formula	space group	case	theory	remark	result
(100) surface of AgCl	-	top Ag atom (originally bonded to 4 Cl) carrying 1 NH3, lateral cell area of 1.81 nm²	r2SCAN+rVV10	the whole slab distorted, so it may not be the real surface	Bader partial charge on the silver atom 0.57 e; net Bader charge of all ligands 0.15 e; outward displacement Δz of the silver atom -0.17 Å; shortest bond length between the Ag atom and the surface 2.44 Å; residual coordination number of the Ag atom to the surface 1
zinc-blende GaAs	F-43m	Ag on Ga's site	DFT (r2SCAN)	-	QTAIM charge of the Ag atom with the defect in the -1 charge state 0.06 e; QTAIM charge of the Ag atom with the defect in the -2 charge state 0.03 e
ferroelectric orthorhombic HfO2	-	Ag on the Hf site (AgHf)	DFT (r2SCAN)	this charge state isn't settled	QTAIM charge of the Ag atom with the defect in the -1 charge state 1.24 e